Calculated properties

a-Al2O3 functionalized with OH at 7.2 groups/nm², Al atom (bonded to H and 2 C, and to O of the surface) of intact adsorbed AlHMe2, coverage 0.90 per nm²
functional: r2SCAN ΔSCF on r2SCAN+rVV10 geometries
remark: not checked against measurements; one small patch, and a learned potential made the glass; the surface is metastable, as it has a lower form; a bond of the surface opens
core-level Al 2p3/2 binding-energy shift (relative to Al bonded to H and 2 C in gaseous AlHMe2): -2.12 eV
initial-state part of the Al 2p3/2 shift (relative to Al bonded to H and 2 C in gaseous AlHMe2): -0.88 eV
final-state (screening) part of the Al 2p3/2 shift (relative to Al bonded to H and 2 C in gaseous AlHMe2): -1.24 eV

HfZrO4 in Pc, interstitial N, polar orthorhombic phase, Hf and Zr in alternate (001) planes, charge +1, atom: N with 2 O at 1.41 to 1.51 Å, 1 Zr at 2.10 Å and 1 Hf at 2.17 Å, part of the defect
functional: PBEsol ΔSCF on r2SCAN geometries
remark: such values missed their lab check
N 1s core-level binding energy shift relative to substitutional N on the O site in charge state -1: 5.38 eV

ionizing collision of an electron with a free CHF2CF2CH2F molecule producing CHF2CF2CHF + H⁺ + 2e, parent molecule: 1,1,2,2,3-pentafluoropropane
functional: PBE0-D3(BJ)//ωB97X-D3(BJ)
E_th (thermochemical, 0 K): 17.74 eV

Si dangling bond with two N and one O back bonds near the Si(001)/Si4O5N2 interface, 4.1 Å into the amorphous Si4O5N2 from interface 1, total charge 0, reaction: Si-F + H2O → Si-OH + HF
functional: r2SCAN+rVV10 + transition-state theory with a kT/h prefactor
remark: one path at one site in one model; an end point may not be fully relaxed; not checked against measurements
order of magnitude, log10(k/s⁻¹), of the forward rate with zero-point vibrational energy correction at 125 °C: -7.2
order of magnitude, log10(k/s⁻¹), of the forward rate with zero-point vibrational energy correction at 400 °C: 1.3

amorphous InGaZnO4 of low density (4.75 g/cm³), H atom (of a hydroxyl; nearest O at 0.973 and 2.43 Å; its O has Ga at 1.92 Å (which has 4 O), In at 2.15 Å (5 O)) at interstitial H (charge +1; as a hydroxyl; nearest metals Ga at 2.6 Å, In at 2.8 Å, Ga at 2.9 Å, Zn at 3.0 Å and Zn at 3.4 Å)
functional: HSE06 on r2SCAN geometries
remark: such values missed their lab check, which had only other elements; a learned potential made the glass
²H quadrupolar coupling constant (C_Q): 0.278 MHz
quadrupolar asymmetry: 0.03

gaseous ZrCl⁺, triplet, cation of: zirconium monochloride
functional: r2SCAN-D4//ωB97X-D3(BJ)
remark: the singlet is spin-contaminated, so the true gap is probably about twice this
ΔE(triplet → singlet) excluding zero-point energy: 0.21 eV

clean Cu(111), reaction Hf(NEtMe)4 → C12H31HfN4* + H* (by C-H scission; Hf(NEtMe)4 = tetrakis(ethylmethylamido)hafnium) at a full inhibitor layer of ethanol (bound by EtOH → C2H5O* + ½ H2; 4.7 per nm²), less one molecule per cell,, 1.48 nm² cell, gas at 10 Pa
functional: transition-state theory on optB88-vdW//r2SCAN+rVV10
remark: not checked against measurements; a product has no bond to the surface, and might desorb; with estimated vibrations
log10 k_r (reverse reaction, k_r in s⁻¹) at 250 °C: 11.0

N on O's site in amorphous In-Ga oxide (In:Ga = 3:1), at an O site originally bonded to Ga at 1.85 Å, In at 2.17 Å, In at 2.31 Å, In at 2.32 Å, Fermi level at the conduction band minimum, against ½N2 and ½O2
functional: DFT-HSE06
remark: a learned potential made the glass; not checked against measurements, and a related check on crystals missed; one site in one model; includes a lasting rearrangement of the glass
formation energy in charge state +1: 5.09 eV

hydrogenated a-C containing 36 atom % H (C96H54 supercell), one H2O molecule, at one cell's lowest site, centred 2.35 Å from the nearest atom of the undisturbed glass, closest contact H to H 1.95 Å
functional: rev-vdW-DF2 on r2SCAN+rVV10 geometries
remark: not checked against measurements; the glass is a bond-switching model; for the intact gas, which may also react with the glass
solution energy (relative to the free gas, negative if bound): -0.39 eV

interstitial N in a stack of monoclinic ZrO2(010) between TiN(001) electrodes with 5.5 extra O per nm², 0.7 Å from the electrode's outer plane at interface 1, 9.2×10¹³ per cm²
functional: DFT-HSE06
remark: one site in one model; includes a wider rearrangement of the stack; another form of the defect shifts it differently; only its sign was checked against measurements
change in the barrier to electrons at the gate electrode (positive when the effective work function goes up): 0.15 eV

the gas-phase dissociative electron attachment e⁻ + SiMe2Br → SiMeBr + CH3⁻
functional: B2GP-PLYP-D3(BJ)//ωB97X-D3(BJ)
remark: not checked against measurements
E_th (thermochemical, 0 K): 2.45 eV

gaseous BBr3(SMe2)⁻, doublet, in loosely held pieces, anion of: tribromo(dimethyl sulfide)boron
functional: ωB97X-D3(BJ)
Hirshfeld charge on B: -0.02 e
Hirshfeld charge per Br atom: -0.23 e
net Hirshfeld spin population at the B site: 0.00
Hirshfeld spin density on each bromine atom: 0.00

an isolated pair of neutral Cr and Re atoms, lowest electronic state found, relative to the separate atoms
functional: scalar-relativistic MP2
remark: not checked against measurements; lacks spin-orbit coupling, which matters here; far from CCSD(T), as second order isn't enough
energy relative to the separated atoms at R = 1.2 Å: 34.78 eV
energy relative to the separated atoms at R = 1.3 Å: 14.68 eV
energy relative to the separated atoms at R = 1.4 Å: 2.183 eV
energy relative to the separated atoms at R = 1.5 Å: -5.413 eV

SiMe2(NMe2)2 adsorbed on Ru(0001), with a full layer of H in fcc hollows, coverage 0.99 per nm², intact
functional: r2SCAN+rVV10
remark: not checked against measurements; at best metastable, as a reacted form is lower in r2SCAN+rVV10
binding energy to the surface (negative if bound): -0.74 eV

H-free a-SiO_xC_y with 9 at.% C (cell composition Si42C10O64), reaction Si-C + H2O → Si-OH + H-C of one molecule with one Si-C bond, at one 1.89 Å bond picked as typical, with the attacked Si bonded to 2 O and 2 C, and the leaving C to 4 Si at angles of 84°, 103° and 112° to the bond, before the molecule comes
functional: r2SCAN+rVV10
remark: the glass is a bond-switching model
Bader charge on Si at the site of attack: 3.01 e
Bader charge on the leaving C atom: -2.68 e

gas-phase reaction BiH2(NHtBu) → BiH + tBuNH2
functional: ωB97M(2)//PBE0-D3(BJ)
remark: not checked against measurements; spin-orbit coupling is treated only roughly
reaction enthalpy change, ΔH_rxn (298 K): -21.6 kJ/mol

N on O's site in amorphous In-Ga-Zn oxide (In:Ga:Zn = 1:4:1), at an O site originally bonded to Ga at 1.85 Å, Ga at 1.90 Å, Ga at 2.13 Å, Zn at 2.20 Å, Fermi level at the conduction band minimum, against ½N2 and ½O2
functional: HISS
remark: a learned potential made the glass; not checked against measurements, and a related check on crystals missed; one site in one model
formation energy in charge state -1: 3.31 eV

bare Ir(111), reaction HfCl4 → HfCl3* + Cl* (dissociative adsorption), 1.02 nm² cell
functional: rev-vdW-DF2//r2SCAN+rVV10
remark: not checked against measurements
reactant adsorption energy (negative if bound): -1.74 eV
overall reaction energy, from the separated reactants to the product: -1.45 eV

4H-SiC, manganese atom occupying a carbon lattice site, 4H, C(k) site, charge state +2, 3 unpaired electrons, off-center Mn resembling an interstitial-vacancy pair, free-carrier scattering neglected, defect concentration 1×10²⁰ cm⁻³, directionally averaged
functional: r2SCAN + T-matrix and Boltzmann transport
remark: this method missed its lab check on dopants that give free carriers; the defect's scattering is probably a little low; leaves out scattering by the defect's spin or reorientation
phonon thermal conductivity at 300 K with defect-induced force-constant changes but no mass difference: 169 W m-1 K-1

dipolar dissociation (DD) channel e⁻ + POI2 → I⁻ + [POI]⁺ + e⁻ (gas phase)
functional: B2GP-PLYP-D3(BJ)//ωB97X-D3(BJ)
remark: not checked against measurements
E_th (thermochemical, 0 K): 7.30 eV

bare, unpassivated NiSi(010) (space group No. 62, Pnma setting, b shortest), surface Ni atom (bonded to 4 Si, and to N of the adsorbate; level with the adsorbate-free surface's top heavy atom) beside adsorbed atomic N, coverage 0.89 per nm²
functional: PBEsol ΔSCF on r2SCAN+rVV10 geometries
remark: its lab check passed, but had no case like this; the thin slab distorts; the surface is metastable, as it has a lower form
E_B(Ni 2p3/2) − E_B(substrate Ni 2p3/2): -0.95 eV

Σ9 (221)[1-10] symmetric tilt grain boundary in rock-salt TaC
functional: PBEsol + spin-orbit coupling + Landauer transport
remark: the same calculation in r2SCAN missed its lab check on pure metals' clean boundaries
specific resistance (resistance × area): 1.34 fΩ m²
average probability of electron reflection: 60.0 %
specific Landauer conductance (per unit area): 0.4467 ×10¹⁵ S/m²

α-cristobalite SiO2(101) with 4.9 single silanols per nm², band of the symmetric Si-N stretch of N bonded to two C and Si (one mode per cell) at the reacting site after the step O-H* + SiMe2(NMe2)2 → O-SiMe(NMe2)2* + CH4, 1.6 nm² cell
functional: rev-vdW-DF2
remark: not checked against measurements; the product may have lower forms; less sure, as it couples to atoms that were held
surface-normal component of the infrared intensity per cell: 0.0 km/mol

gaseous Pb(OH), name: hydroxolead
functional: ωB97M-V without VV10//ωB97X-D3(BJ)
remark: not checked against measurements
α_iso (static, electronic): 8.42 Å3

amorphous indium gallium zinc oxide with an atomic ratio of In:Ga:Zn = 1:3:2, O atom (bonded to 1 In, 1 Ga and 1 Zn; 2.50 Å from the defect) at an O vacancy holding one H (charge -1; as H on metal; the missing O was bonded to 1 In, 1 Ga and 2 Zn; nearest metals Ga at 1.5 Å, Zn at 1.9 Å, Zn at 2.6 Å, In at 2.7 Å and Ga at 3.6 Å)
functional: DFT-r2SCAN
remark: such values missed their lab check; a learned potential made the glass; it may ionize in a larger cell; metals trap two of the electrons, and in HSE06 such forms are almost never as stable as charge +1
oxygen-17 quadrupolar coupling C_Q: 4.49 MHz
quadrupolar asymmetry: 0.07

oxygen vacancy (V_O) close to the interface between amorphous HfO2 and amorphous InGaZn4O7, 5.4 Å into the amorphous HfO2 from interface 1, at a site bonded to 3 Hf
functional: DFT-HSE06
remark: one site in one model
total spin magnetic moment (q = +1): 1 Bohr magnetons
d(Hf–Hf), shortest across the vacancy in the +1 charge state: 3.43 Å
Hirshfeld spin moment of the Hf atom carrying the most spin, charge state +1: 0.26 Bohr magnetons

a-GaZnO (Ga:Zn = 1:5), Zn atom (with a share of the trapped electrons; neighbours O at 2.02, 2.03 and 2.10 Å; nearest metal Ga at 2.52 Å; 1.68 Å from the defect) at an O vacancy (charge 0; the missing O was bonded to 1 Ga and 2 Zn; nearest metals Ga at 1.6 Å, Zn at 1.7 Å, Zn at 2.4 Å, Zn at 2.8 Å and Zn at 2.8 Å)
functional: LAK on r2SCAN geometries
remark: such values missed their lab check; a learned potential made the glass
C_Q (e²qQ/h) of ⁶⁷Zn: 11.6 MHz
quadrupolar asymmetry: 0.20

InP (F-43m) with Cd on 3.12% of the In sites (6.1×10²⁰ cm⁻³), periodic array of neutral dopants, at the undoped r2SCAN+rVV10 lattice, no spin-orbit coupling
functional: TASK on r2SCAN geometries
remark: not checked against measurements
Fermi energy below the valence band edge for jellium doping of the pure host to the same hole density: 0.182 eV

(OH + H)/Si(100)-(2×1) (one pair per dimer, all OH on one side of the row, then OH → Cl at 0.8 nm⁻²), recoil ejection of Cl from the surface, kick along the outward normal to the Cl atom, which has 1 Cl-Si bond to the surface and lies 0.14 Å below the highest atom, 1.18 nm² cell at 0 K
functional: r2SCAN molecular dynamics
remark: this method missed its lab check on differences between elements' cohesive energies; from the kinematics of one elastic head-on hit from behind, so not a sputtering threshold
He ion energy at which the maximum energy transfer equals the threshold recoil energy: 13.2 eV
Ne ion energy at which the maximum energy transfer equals the threshold recoil energy: 5.20 eV
Ar ion energy at which the maximum energy transfer equals the threshold recoil energy: 4.83 eV
Kr ion energy at which the maximum energy transfer equals the threshold recoil energy: 5.76 eV
Xe ion energy at which the maximum energy transfer equals the threshold recoil energy: 7.18 eV
critical electron-beam energy for recoil ejection: 72.5 keV

ordered Ga0.125Al0.875N in Cm, Ti_Ga center, an ordered alloy
functional: DD-RSH-CAM
remark: less sure for a partly filled d or f shell; this method missed its lab check
trap level E_t − E_v (+/0): 3.87 eV
trap depth E_c − E_t (+/0): 2.11 eV
trap level E_t − E_v (0/-): 5.45 eV
trap depth E_c − E_t (0/-): 0.53 eV

Nb5Sb4 in I4/m, r2SCAN structure
functional: HSE06 + Boltzmann transport with a constant relaxation time
remark: the same calculation in r2SCAN missed its lab check on Hall coefficients for a constant mean free path
ordinary low-field Hall coefficient R_H for B ∥ a at 295 K (negative for electrons): -1.38 ×10⁻¹⁰ m³/C
ordinary Hall coefficient R_0 in the low-field limit (T = 295 K, H ∥ c, negative for electrons): -16.3 ×10⁻¹⁰ m³/C
ordinary R_H at 295 K (low-field limit, directional average, negative if electron-like): -6.36 ×10⁻¹⁰ m³/C

amorphous indium gallium zinc oxide with an atomic ratio of In:Ga:Zn = 1:1:4, Zn atom (neighbours O at 1.91, 1.98 and 2.06 Å; nearest metal Zn at 2.86 Å; 1.83 Å from the defect) with the most spin in its sphere at an O vacancy (charge +1; the missing O was bonded to 4 Zn; nearest metals Zn at 1.8 Å, Zn at 1.9 Å, Zn at 2.0 Å, Zn at 2.3 Å and Ga at 3.5 Å)
functional: LAK on r2SCAN geometries
remark: not checked against measurements; a learned potential made the glass; the isotropic part lacks core polarization; this form is never the stable one in HSE06
Fermi contact term a_iso for ⁶⁷Zn: 219 MHz
⁶⁷Zn HFC tensor principal value of least magnitude: 208 MHz
⁶⁷Zn hyperfine coupling A_yy (intermediate-magnitude principal value): 210 MHz
principal value of A(⁶⁷Zn) with the largest magnitude: 238 MHz